First-principles data

Compound & Symmetry & Theory & Magnetization M [μB/atom] \\
\hline
magnesium zirconium bromide Mg$_2$ZrBr$_6$ & R3m & r2SCAN+rVV10 & 0.00 \\
NbTe$_2$Br$_6$ & P$\bar{1}$ & r2SCAN+rVV10 & 0.00 \\
Zr-Os-Be compound ZrOsBe & P$\bar{6}$2m & r2SCAN & 0.00 \\
CALGO (CaGdAlO$_4$) & Cmc2$_1$ & PBE & 0.00 \\